DFT results

Compound, Space group, Method, Calculated electronic band gap [eV], observed
hexagonal SiO2 (silicon(IV) oxide), P6322, TASK, 8.59, "SiO2 (quartz, P3121): band gap = 9.0 eV (approximate)"